First-principles data

Task: estimate the r²SCAN result for K$_2$AcSbS$_4$ [P2/m].
Answer: mean bond length between the S site and its 6 nearest neighbours 3.075 angstrom